{"formula": "Zr2SnPtSe4Te4", "sg": "Cm", "xc": "r²SCAN", "remark": "doubtful: it includes the strain energy of another functional's geometry", "excess enthalpy over a mechanical mixture of Pm ZrPtSe2Te2 and Pm ZrSnSe2Te2 [meV atom⁻¹]": 7.804}